{"formula": "amorphous SiAlOxNy (Si:Al = 68:32, O:N = 32:68)", "xc": "r2SCAN+rVV10", "remark": "a learned potential made the glass; this method failed its lab check; its conductivities tend to be low", "harmonic Allen-Feldman heat conductivity at 300 K [W/(m·K)]": 1.30, "coefficient of thermal diffusivity at 300 K [mm²/s]": 0.619}
{"formula": "amorphous Ge6Te60Se34", "xc": "r2SCAN+rVV10", "remark": "a learned potential made the glass; this method failed its lab check; its conductivities tend to be low", "harmonic Allen-Feldman heat conductivity at 300 K [W/(m·K)]": 0.131, "coefficient of thermal diffusivity at 300 K [mm²/s]": 0.112}
{"formula": "amorphous Ge23Sb18Se11Te48", "xc": "r2SCAN+rVV10", "remark": "a learned potential made the glass; this method failed its lab check; its conductivities tend to be low", "harmonic Allen-Feldman heat conductivity at 300 K [W/(m·K)]": 0.145, "coefficient of thermal diffusivity at 300 K [mm²/s]": 0.119}
{"formula": "amorphous In0.52Sn0.28Zn0.2O1.54", "xc": "r2SCAN+rVV10", "remark": "a learned potential made the glass; this method failed its lab check; its conductivities tend to be low", "harmonic Allen-Feldman heat conductivity at 300 K [W/(m·K)]": 0.782, "coefficient of thermal diffusivity at 300 K [mm²/s]": 0.312}
{"formula": "amorphous Hf0.55Zr0.45O2", "xc": "r2SCAN+rVV10", "remark": "a learned potential made the glass; this method failed its lab check; its conductivities tend to be low", "harmonic Allen-Feldman heat conductivity at 300 K [W/(m·K)]": 0.880, "coefficient of thermal diffusivity at 300 K [mm²/s]": 0.350}
{"formula": "amorphous Al71Na29 oxide", "xc": "r2SCAN+rVV10", "remark": "a learned potential made the glass; this method failed its lab check; its conductivities tend to be low", "harmonic Allen-Feldman heat conductivity at 300 K [W/(m·K)]": 1.14, "coefficient of thermal diffusivity at 300 K [mm²/s]": 0.495}
{"formula": "amorphous Zr0.66Al0.34O1.83", "xc": "r2SCAN+rVV10", "remark": "a learned potential made the glass; this method failed its lab check; its conductivities tend to be low", "harmonic Allen-Feldman heat conductivity at 300 K [W/(m·K)]": 1.10, "coefficient of thermal diffusivity at 300 K [mm²/s]": 0.430}
{"formula": "amorphous Ge8S32Te60", "xc": "r2SCAN+rVV10", "remark": "a learned potential made the glass; this method failed its lab check; its conductivities tend to be low", "harmonic Allen-Feldman heat conductivity at 300 K [W/(m·K)]": 0.137, "coefficient of thermal diffusivity at 300 K [mm²/s]": 0.114}
{"formula": "amorphous La0.53Zr0.4Ta0.07O1.77", "xc": "r2SCAN+rVV10", "remark": "a learned potential made the glass; this method failed its lab check; its conductivities tend to be low", "harmonic Allen-Feldman heat conductivity at 300 K [W/(m·K)]": 0.787, "coefficient of thermal diffusivity at 300 K [mm²/s]": 0.350}
{"formula": "amorphous Al0.77Ti0.23O1.615", "xc": "r2SCAN+rVV10", "remark": "a learned potential made the glass; this method failed its lab check; its conductivities tend to be low", "harmonic Allen-Feldman heat conductivity at 300 K [W/(m·K)]": 1.43, "coefficient of thermal diffusivity at 300 K [mm²/s]": 0.565}
{"formula": "amorphous Hf0.67Ti0.25Ta0.08O2.04", "xc": "r2SCAN+rVV10", "remark": "a learned potential made the glass; this method failed its lab check; its conductivities tend to be low", "harmonic Allen-Feldman heat conductivity at 300 K [W/(m·K)]": 0.859, "coefficient of thermal diffusivity at 300 K [mm²/s]": 0.336}
{"formula": "amorphous HfZrMgSrOxNy (Hf:Zr:Mg:Sr = 46:34:12:8, O:N = 94:6)", "xc": "r2SCAN+rVV10", "remark": "a learned potential made the glass; this method failed its lab check; its conductivities tend to be low", "harmonic Allen-Feldman heat conductivity at 300 K [W/(m·K)]": 0.857, "coefficient of thermal diffusivity at 300 K [mm²/s]": 0.344}
{"formula": "amorphous SiAlOxNy (Si:Al = 76:24, O:N = 84:16)", "xc": "r2SCAN+rVV10", "remark": "a learned potential made the glass; this method failed its lab check; its conductivities tend to be low", "harmonic Allen-Feldman heat conductivity at 300 K [W/(m·K)]": 1.02, "coefficient of thermal diffusivity at 300 K [mm²/s]": 0.530}
{"formula": "amorphous Ge17Se69Sn14", "xc": "r2SCAN+rVV10", "remark": "a learned potential made the glass; this method failed its lab check; its conductivities tend to be low", "harmonic Allen-Feldman heat conductivity at 300 K [W/(m·K)]": 0.138, "coefficient of thermal diffusivity at 300 K [mm²/s]": 0.108}
{"formula": "amorphous S29Sb18Se53", "xc": "r2SCAN+rVV10", "remark": "a learned potential made the glass; this method failed its lab check; its conductivities tend to be low", "harmonic Allen-Feldman heat conductivity at 300 K [W/(m·K)]": 0.134, "coefficient of thermal diffusivity at 300 K [mm²/s]": 0.101}
{"formula": "amorphous Al0.59Si0.41O1.705", "xc": "r2SCAN+rVV10", "remark": "a learned potential made the glass; this method failed its lab check; its conductivities tend to be low", "harmonic Allen-Feldman heat conductivity at 300 K [W/(m·K)]": 1.07, "coefficient of thermal diffusivity at 300 K [mm²/s]": 0.517}
{"formula": "amorphous SiBaAlOxNy (Si:Ba:Al = 66:18:16, O:N = 41:59)", "xc": "r2SCAN+rVV10", "remark": "a learned potential made the glass; this method failed its lab check; its conductivities tend to be low", "harmonic Allen-Feldman heat conductivity at 300 K [W/(m·K)]": 0.833, "coefficient of thermal diffusivity at 300 K [mm²/s]": 0.439}
{"formula": "amorphous Hf65Ti19La16 oxide", "xc": "r2SCAN+rVV10", "remark": "a learned potential made the glass; this method failed its lab check; its conductivities tend to be low", "harmonic Allen-Feldman heat conductivity at 300 K [W/(m·K)]": 0.803, "coefficient of thermal diffusivity at 300 K [mm²/s]": 0.326}
{"formula": "amorphous Ag10Se90", "xc": "r2SCAN+rVV10", "remark": "a learned potential made the glass; this method failed its lab check; its conductivities tend to be low", "harmonic Allen-Feldman heat conductivity at 300 K [W/(m·K)]": 0.148, "coefficient of thermal diffusivity at 300 K [mm²/s]": 0.105}
{"formula": "amorphous La0.53Ti0.33Si0.14O1.735", "xc": "r2SCAN+rVV10", "remark": "a learned potential made the glass; this method failed its lab check; its conductivities tend to be low", "harmonic Allen-Feldman heat conductivity at 300 K [W/(m·K)]": 0.730, "coefficient of thermal diffusivity at 300 K [mm²/s]": 0.331}
{"formula": "amorphous Hf0.76Mg0.19La0.05O1.785", "xc": "r2SCAN+rVV10", "remark": "a learned potential made the glass; this method failed its lab check; its conductivities tend to be low", "harmonic Allen-Feldman heat conductivity at 300 K [W/(m·K)]": 0.836, "coefficient of thermal diffusivity at 300 K [mm²/s]": 0.327}
{"formula": "amorphous Si0.77N0.18B0.05 (mass density 2.387 g cm⁻³)", "xc": "r2SCAN+rVV10", "remark": "a learned potential made the glass; this method failed its lab check; its conductivities tend to be low", "harmonic Allen-Feldman heat conductivity at 300 K [W/(m·K)]": 0.775, "coefficient of thermal diffusivity at 300 K [mm²/s]": 0.442}
{"formula": "amorphous Si70Zn30 oxide", "xc": "r2SCAN+rVV10", "remark": "a learned potential made the glass; this method failed its lab check; its conductivities tend to be low", "harmonic Allen-Feldman heat conductivity at 300 K [W/(m·K)]": 0.713, "coefficient of thermal diffusivity at 300 K [mm²/s]": 0.383}
{"formula": "amorphous B62C9N29 (mass density 3.236 g cm⁻³)", "xc": "r2SCAN+rVV10", "remark": "a learned potential made the glass; the glass is under strong stress; this method failed its lab check; its conductivities tend to be low", "harmonic Allen-Feldman heat conductivity at 300 K [W/(m·K)]": 2.35, "coefficient of thermal diffusivity at 300 K [mm²/s]": 0.911}